Computed values

DFT (PBEsol) predicts that the (100) surface of TaNb10 (C2/m) (16.2 Å film) has an electron work function of 4.0 eV.